DFT results

According to r2SCAN+D3(BJ)-ATM, BaSr3C8 [C2] (remark: doubtful) has an orientationally averaged effective hole mass (harmonic average) of 3.859 mₑ.

According to GGA-PBEsol, AgCuZnSiSe4 [I-4] (remark: doubtful) has an orientationally averaged effective hole mass (harmonic average) of 0.239 mₑ.

At the r²SCAN level, Au$_3$VS$_2$Te$_2$ [Cmm2, no. 35] shows an orientationally averaged effective hole mass (harmonic average) of 0.335 mₑ.

According to DFT-LDA, Ga$_2$Te$_5$ [Cmc2$_1$, no. 36] has an orientationally averaged effective hole mass (harmonic average) of 0.646 mₑ.

At the HSE06+D3(BJ) level, Sb₂OSSe [C2/m] shows an orientationally averaged effective hole mass (harmonic average) of 0.611 mₑ, a polycrystalline shear modulus in the Voigt-Reuss-Hill approximation of 27.69 GPa, a Young's modulus (Voigt–Reuss–Hill average) of 66.46 GPa and a polycrystalline Poisson's ratio ν (Hill average) of 0.200.

According to GGA-PBEsol, RbGeAs [P3m1] (remark: doubtful: the gap is so narrow that the bands may be inverted) has an orientationally averaged effective hole mass (harmonic average) of 0.196 mₑ.

At the rVV10 level, Hg$_3$As$_2$Br$_2$ [P$\bar{1}$, no. 2] shows an orientationally averaged effective hole mass (harmonic average) of 0.185 mₑ, a polycrystalline shear modulus in the Voigt-Reuss-Hill approximation of 7.15 GPa, a Young's modulus (Voigt–Reuss–Hill average) of 19.43 GPa, an ω$_{max}$(Γ) of the simulation cell of 223.5 1/cm and a polycrystalline Poisson's ratio ν (Hill average) of 0.358.

At the r²SCAN level, Zn$_4$Te$_3$Se [Amm2, no. 38] shows an orientationally averaged effective hole mass (harmonic average) of 0.325 mₑ.

At the GGA-PBEsol level, LaY$_3$O$_4$F$_4$ [I4mm, no. 107] shows an orientationally averaged effective hole mass (harmonic average) of 2.338 mₑ, a polycrystalline shear modulus in the Voigt-Reuss-Hill approximation of 45.81 GPa, a Young's modulus (Voigt–Reuss–Hill average) of 122.8 GPa, an ω$_{max}$(Γ) of the simulation cell of 593.3 1/cm, a polycrystalline Poisson's ratio ν (Hill average) of 0.340 and a longitudinal sound velocity v$_l$ (polycrystalline) of 5.870 km/s.

According to DFT-LDA, LaScO$_3$ [P2$_1$/m, no. 11] (remark: doubtful) has an orientationally averaged effective hole mass (harmonic average) of 2.240 mₑ.

At the r²SCAN level, BaCuBiTe$_3$ [P2$_1$/m, no. 11] (remark: doubtful) shows an orientationally averaged effective hole mass (harmonic average) of 0.924 mₑ.

According to GGA-PBEsol, HgZn$_3$S$_3$Se [P3m1, no. 156] has an orientationally averaged effective hole mass (harmonic average) of 0.307 mₑ, a polycrystalline shear modulus in the Voigt-Reuss-Hill approximation of 26.61 GPa, a Young's modulus (Voigt–Reuss–Hill average) of 70.71 GPa, an elastic tensor component C$_{11}$ of 102.5 GPa and an elastic tensor component C$_{12}$ of 51.93 GPa.